Simulation summary

GFN1-xTB (tight binding) gives tetragonal tin silicide SnSi₃ (P-4m2) ((001) biaxial strain, ε = +1.5%) a V/N of 24.4 Å³/atom.

PBEsol predicts that spinel Cr₃O₄ (Fd-3m) (at a pressure of 8 GPa) has a magnetic moment per atom of 0.29 μB/atom.

revPBE predicts that Ru2FeTa (Fm-3m) has a magnetic moment per atom of 1.13 μB/atom.

r2SCAN predicts that cubic Ta₃SiC₄ (P-43m) has an electronic DOS in a window of about ±0.2 eV centered on the Fermi energy of 0.477 states/eV per atom.

PBEsol gives an isolated sheet of GeSb₂S₄ (remark: doubtful) an ionisation energy of 5.03 eV.

HSE06@PBE gives hexagonal zinc indium aluminum oxide Zn₂InAlO₅ (P6₃/mmc) ((0001) biaxial strain, ε = -1%) a calculated E_g^dir of 3.460 eV.

HSE06@PBE gives CdZnS2 (P3m1) a calculated E_g^dir of 2.395 eV.

PBEsol gives Ni2PAs (C2/m) (at 4 GPa) a total density of states (TDOS) at E_F of 0.426 states/eV per atom.

r2SCAN+D3(BJ) predicts that trigonal HgCdSSe (P3m1) has a formation energy from the elements of -0.51 eV/atom.

MACE-MPA-0+D3(BJ) (machine-learned potential) predicts that monoclinic lanthanum lutetium aluminum oxide La₂LuAlO₆ (C2/m) (uniaxial [001] strain of +0.8%) has a strain energy per atom of 0.666 meV atom⁻¹ and a stress along the uniaxial loading direction (positive for tension) of 2.124 GPa.

PBEsol gives Sn3As2 (Pn-3m) an a of 6.699 Å, a theoretical density of 5.590 g cm⁻³ and an avg. NN distance r_NN of 2.901 Å.

AM05 predicts that an isolated sheet of NaSbBr₄ has a conduction band minimum below the vacuum level of 4.65 eV.